Computed values

At the SevenNet-0 (machine-learned potential) level, monoclinic GeO8Si2Sn (C2) shows a volume of 16.3 Å³/atom.
According to PBE, monoclinic GeLi2S3 (Cc) has a heat of formation of -0.91 eV atom⁻¹.
At the PBEsol level, the point defect Br(Se) (4-fold site) in wilkmanite (Ni3Se4) (1 in 16) shows an electronic DOS in a window of about ±0.4 eV centered on the Fermi energy of 0.621 states/eV per atom.
At the r2SCAN level, body-centered cubic Mo shows an electronic DOS in a window of about ±0.2 eV centered on the Fermi energy of 0.572 states/eV per atom and a Fermi velocity averaged over the Fermi surface of 8.261 10⁵ m/s.